- pyrite-type Se2Zn, -3% uniaxial strain along [110]: PET-OMat-S (machine-learned potential) volume 21.4 Å³/atom
- N7Ti4Zr3 [Immm], -2% biaxial strain in the (100) plane: PBE volume 10.5 Å³/atom
- Heusler Ni2SnV [Fm-3m]: WC net magnetic moment 0.17 μB/atom
- FeMn [P4/mmm]: PBEsol (remark: doubtful) volume 10.1 Å³/atom